First-principles data

## CH3CHOH adsorbed on Ru(0001) precovered with 1.3 dmpd per nm², 1.59 nm² cell, dmpd: 2,4-dimethylpentadienyl
rev-vdW-DF2 results
minimum bond length from adsorbed-species carbon to surface ruthenium: 2.14 Å
minimum bond length from adsorbed-species hydrogen to surface ruthenium: 1.94 Å
minimum bond length from adsorbed-species oxygen to surface ruthenium: 2.26 Å
max. C-H bond length (adsorbate): 1.16 Å
C–C bond length in the adsorbate: 1.52 Å
C-O bond length of the adsorbed species: 1.49 Å